Simulation summary

MoCl5 adsorbed on Si(100)-(2×1), with one H on each dimer atom (coverage 0.85 per nm², intact) was studied in HSE06-D3//r²SCAN+rVV10 (remark: not checked against measurements; the gap nearly closes, so it's sensitive to the cell and method), where its adsorption energy E_ads (negative = exothermic) equals -1.00 eV.
Within CCSD(T)//ωB97X-D3(BJ), the gas-phase dissociative electron attachment e⁻ + ZnEt(SH) → Zn(SH) + C2H5⁻ (remark: not checked against measurements) is found to have a reaction threshold energy from thermochemistry at 0 K of 3.24 eV.
Within r²SCAN, Cl on C's site next to N on C's site in 4H-SiC (P63mc) (4H polytype, charge 0, on the C site with 4 Si at 1.88 to 1.90 Å) (remark: such values missed their lab check) is found to have an initial-state chemical shift of the carbon 1s binding energy for one atom 3.9 Å from the centre of the defect, referenced to the perfect lattice of 0.36 eV, an initial-state chemical shift of the carbon 1s binding energy for one atom 4.0 Å from the centre of the defect, referenced to the perfect lattice of -0.01 eV, an initial-state chemical shift of the carbon 1s binding energy for one atom 4.1 Å from the centre of the defect, referenced to the perfect lattice of 0.13 eV and an initial-state chemical shift of the carbon 1s binding energy for one atom 4.5 Å from the centre of the defect, referenced to the perfect lattice of -0.05 eV.
loss of one H atom from adsorbed SiH₂ to the surface, forming SiH* and H*, on Si-terminated Mo₃Si(110) was studied in harmonic transition-state theory on RPBE//rev-vdW-DF2, where its log10 of the forward rate constant in s⁻¹ at 200 °C equals 10.1, its log10 of the forward rate constant in s⁻¹ at 300 °C equals 10.7 and its log10 of the forward rate constant in s⁻¹ at 400 °C equals 11.1.
the gas-phase dissociative ionization e⁻ + IrO4 → IrO3⁺ + O + 2 e⁻ was studied in CCSD(T)//ωB97X-D3(BJ) (remark: not checked against measurements; some of this molecule's thresholds have a large triples correction), where its reaction threshold energy from thermochemistry at 0 K equals 12.76 eV.
The etch step (*O)2SiF2 + H2(g) → (*O)SiHF2 + *OH (H2 breaking the Si-O back bond; once the site has reacted with 1 HF) on amorphous SiO₂ slab terminated with OH at an areal density of 4.1 nm⁻² (Si site, starting coordination 2 F (1.57, 1.58 Å) + 2 O (1.60, 1.61 Å), rupture of the 1.61 Å bond, lateral cell area 1.45 nm²) was studied in transition-state theory on HSE06-D3(BJ)//r²SCAN+rVV10 with a CCSD(T) cluster correction (remark: r2SCAN+rVV10 missed its lab check on barriers; one patch of a glass that a learned potential made; one site of one small amorphous model; the surface is metastable, as it has a lower form), where its log10 of the reaction rate per free site in s⁻¹ from the gas phase at 1 Torr and 25 °C equals -40.6, its log10 of the reaction rate per free site in s⁻¹ from the gas phase at 1 Torr and 250 °C equals -21.5 and its log10 of the reaction rate per free site in s⁻¹ from the gas phase at 1 Torr and 600 °C equals -11.3.
Within transition-state theory on ωB97M-V//r²SCAN+rVV10, bis(ethylcyclopentadienyl)ruthenium adsorbed on a full inhibitor layer of acetylacetone (enol) (bound by Hacac + OH* → C5H7O2* + H2O; 3.6 per nm²) on amorphous Al2O3 with 7.2 OH per nm² (1.11 nm² cell) (remark: not checked against measurements; crowded by its periodic images; one patch of a glass that a learned potential made; the slab has a lower form; with estimated vibrations) is found to have an activation energy for molecular desorption from the Arrhenius equation at 250 °C of 0.72 eV, a base-10 logarithm of the rate constant for desorption of the intact molecule in s⁻¹ at 150 °C of 9.7, a base-10 logarithm of the rate constant for desorption of the intact molecule in s⁻¹ at 250 °C of 11.3 and a base-10 logarithm of the rate constant for desorption of the intact molecule in s⁻¹ at 350 °C of 12.4.
C on O's site next to Si on Zr's site in monoclinic ZrO2 (P21/c) (charge +2, at a 3-fold site of O, C1 symmetry, atom: the defect's C, with 2 O, 1 Si and 1 Zr as neighbours) was studied in r²SCAN, where its largest eigenvalue of the on-site force-constant matrix (all other atoms held fixed) equals 36.0 eV/Å², its on-site IFC (intermediate axis, other atoms fixed) equals 22.5 eV/Å² and its on-site IFC (softest axis, other atoms fixed) equals 16.1 eV/Å².
An O atom (neighbours Ga at 1.94 Å (which has 5 O), Zn at 2.00 Å (4 O), Zn at 2.00 Å (4 O), Ga at 2.05 Å (4 O); 2.39 Å from the defect) at interstitial H (charge -1; as H on metal; nearest metals Ga at 1.7 Å, Zn at 1.9 Å, Ga at 2.4 Å, Ga at 2.6 Å and Ga at 3.2 Å) in amorphous InGaZnO₄ cooled from the melt at 3 K/ps was studied in r²SCAN (remark: such values missed their lab check; a learned potential made the glass; usually not the lowest form at this charge), where its ¹⁷O C_Q equals 1.99 MHz and its quadrupolar asymmetry equals 0.82.
Al(C2H5)2(dmap) adsorbed on Al-terminated θ-CuAl2(001) (dmap: 1-dimethylamino-2-propoxide) was studied in rev-vdW-DF2, where its C-O bond length of the adsorbed species equals 1.45 Å and its length of the longest C-N bond within the adsorbed species equals 1.49 Å.
regular network O atom close to the interface of amorphous HfO₂ on amorphous InGaZn₄O₇ (2.9 Å into the amorphous InGaZn4O7 from interface 2, total charge +1, reaction: O-H → H on another O, sought towards the channel's middle) was studied in r²SCAN (remark: one path at one site in one model; not checked against measurements), where its reverse reaction barrier equals 0.17 eV.
Si on Hf's site in monoclinic HfO2 (P21/c) (charge +1, spin 1/2, about C1 symmetry, nucleus: Hf with 7 O at 2.05 to 2.23 Å, 2.19 Å from the atom with the most spin) was studied in DD-PBE0 on HSE06 geometries (remark: the isotropic part lacks core polarization), where its isotropic hyperfine coupling constant of ¹⁷⁷Hf equals -8.52 MHz and its axial part (A∥ − A_iso)/2 of the ¹⁷⁷Hf hyperfine tensor equals 0.28 MHz.
a free-standing brookite TiO₂ nanosheet with (001) faces and 10 cation layers (orientation given in the axes of a 9.2 × 5.4 × 5.1 Å cell, both faces clean) was studied in r²SCAN+rVV10 (remark: the same calculation in HSE06 missed its lab check; the k-mesh can miss a band edge), where its ionisation energy I from bulk E_v (mean of top and bottom faces) equals 7.47 eV.
H on the O site in wurtzite beryllium oxide (q = -1, H relaxed off-site to a vacancy–interstitial-like geometry, no electron–phonon scattering, defect density 1e20 cm⁻³) was studied in PBEsol (partly with r²SCAN force constants) + T-matrix and Boltzmann transport (remark: the same calculation in r2SCAN missed its lab check on dopants that give free carriers; the defect's scattering is probably a little low), where its phonon thermal conductivity normal to the c-axis at 300 K equals 166 W/(m·K) and its lattice thermal conductivity along the c axis at 300 K equals 175 W/(m·K).
Within LC-ωPBE-D3(BJ)/SMD//B3LYP-D4, the aqueous cleavage of the Si-O bond of Si-OH at a corner of the cube Si8O12, whose other corners bear H (a cluster model of SiO2) by HF2⁻ (microsolvated by 3 extra waters, 1 mol/L etchant, associative route) (remark: this method missed its lab check; the change with temperature is unreliable) is found to have a log10 of the per-bond transition state theory rate in s⁻¹ at 80 °C in 1 M etchant of 1.9.
Within BEEF-vdW on rev-vdW-DF2 geometries, an ordered monolayer of the thiol C2H6S (R-SH → RS* + ½ H2, R = ethyl) on unmodified gold (111) (grafting density 5.49 molecules/nm², 2 per simulation cell) (remark: not checked against measurements; without the metal adatoms that real thiolates bind; without the herringbone reconstruction) is found to have an energy change per molecule on reaction of the gas with the uncoated surface (negative if energy is released) of -0.02 eV.